Calculated properties

[r2SCAN ΔSCF on r2SCAN+rVV10 geometries] bare r-TiO₂(110) (rutile phase), Cl atom (bonded to Ti of the surface) of the adsorbed product of the step TiCl4 → TiCl3* + Cl*, surface concentration Γ = 0.87 nm⁻² (remark: not checked against measurements; the product may have lower forms): Cl 2p3/2 XPS chemical shift referenced to the Cl atom bonded to Ti in the free TiCl₄ molecule = -2.09 eV, ΔBE_initial(Cl 2p3/2) vs. Cl bonded to Ti in TiCl₄(g) = -0.58 eV, screening contribution to the Cl 2p3/2 binding energy shift with respect to Cl bound to Ti in gaseous TiCl₄ = -1.51 eV
[RPBE ΔSCF on r2SCAN+rVV10 geometries] bare W(110), Cl atom (bonded to Al, and to W of the surface; one of 2 alike) of intact adsorbed AlCl3, coverage 0.88 per nm² (remark: not checked against measurements; at best metastable, as a reacted form is lower): Cl 2p3/2 binding energy shift relative to Cl bonded to Al in gas-phase AlCl₃ (work function of the adsorbate-free surface added) = -2.64 eV
[r2SCAN ΔSCF on r2SCAN+rVV10 geometries] a-HfO₂ (6.7 OH/nm²), Cl atom (bonded to Ta) of intact adsorbed TaCl5, surface concentration Γ = 0.84 nm⁻² (remark: not checked against measurements; one small patch, and a learned potential made the glass; a bond of the surface opens): core-level Cl 2p3/2 binding-energy shift relative to Cl bonded to Ta in gaseous TaCl₅, a mean over 5 such atoms = -2.25 eV, initial-state Cl 2p3/2 core-level shift vs. Cl bonded to Ta in gas-phase TaCl₅, averaged over 5 such atoms = -1.47 eV, chlorine 2p3/2 shift, final-state (screening) part, relative to Cl bonded to Ta in gaseous TaCl₅, averaged over 5 such atoms = -0.78 eV
[r2SCAN ΔSCF on r2SCAN+rVV10 geometries] bare AlN (101̄0) substrate, Cl atom (bonded to 2 Al of the surface) of reacted Si2Cl6 (split into Cl4Si2 (on Al and N) and 2 × Cl (on Al)), surface concentration Γ = 1.08 nm⁻² (remark: not checked against measurements; other products may be lower): Cl 2p3/2 XPS chemical shift referenced to the Cl atom bonded to Si in the free Si₂Cl₆ molecule = -2.01 eV, ΔBE_initial(Cl 2p3/2) vs. Cl bonded to Si in Si₂Cl₆(g) = -0.43 eV, screening contribution to the Cl 2p3/2 binding energy shift with respect to Cl bound to Si in gaseous Si₂Cl₆ = -1.58 eV